Simulation summary

ωB97M-V/C-PCM//B3LYP-D4 run on aqueous reaction of water with the InSb model cluster InCl2(H2O)-SbH2 that breaks the In–Sb bond, 3 further explicit waters, in pure water, hydrolysis (remark: this method missed its lab check; the metal has fewer neighbors than in many solids, so may react far more easily than its film; the metal may hold too few waters; ωB97M-V's barriers on metals are below measured ones) finished: Gibbs free energy barrier at 25 °C (largest rise from the reactants or any preceding minimum) = 134.5 kJ/mol, log₁₀(k_TST/s⁻¹) per bond (pure H₂O, 25 °C) = -10.8
ωB97M-V/SMD//B3LYP-D4 run on cleavage of the Si(OH)F-Si backbond by HF2⁻ in water on an edge of the H-capped Si10 cage model of Si(100), 3 further explicit waters, etchant at 1 mol/L, associative path (remark: this method missed its lab check) finished: Gibbs free energy barrier at 25 °C (largest rise from the reactants or any preceding minimum) = 27.7 kJ/mol, log10 of the reaction rate per bond in 1/s from the Eyring equation at 25 °C with 1 M etchant = 7.9, log_10 of the per-bond second-order Eyring rate constant (M⁻¹ s⁻¹) at 25 °C in the dilute limit = 7.9
PBE0-D3(BJ)/SMD//B3LYP-D4 run on the aqueous cleavage of the Si-Br bond of Si(SiH3)3-Br (a cluster model of silicon after a halogen's etch) by acid hydrolysis with H3O⁺, 3 further explicit waters, etchant at 1 mol/L, associative path (remark: this method missed its lab check; rough, as its top isn't a saddle; probably too high, as the hydronium must stay beside the bond) finished: Gibbs free energy barrier at 25 °C (largest rise from the reactants or any preceding minimum) = 90.0 kJ/mol, log10 of the reaction rate per bond in 1/s from the Eyring equation at 25 °C with 1 M etchant = -3.0
r2SCAN-D4/SMD//B3LYP-D4 run on aqueous oxidation of the Si-Si bond of SiH2(OH)-SiH2CH3 (a cluster model of carbon-doped silicon) by HO2⁻, 3 further explicit waters, etchant at 1 mol/L, multistep oxidation (remark: this method missed its lab check) finished: Gibbs free energy barrier at 25 °C (largest rise from the reactants or any preceding minimum) = 34.8 kJ/mol, log10 of the reaction rate per bond in 1/s from the Eyring equation at 25 °C with 1 M etchant = 6.7